- Sb₂Se₂Te, two-dimensional (2D) nanosheet, in-plane uniaxial ε = +2.25%, ⊥ shortest lattice translation, other dimensions kept constant: r²SCAN mean distance to the nearest neighbour 2.881 Å, height between the outermost atoms 7.056 Å, shortest distance from Sb to its first shell of neighbours 2.811 Å, longest distance from Sb to its first shell of neighbours 3.170 Å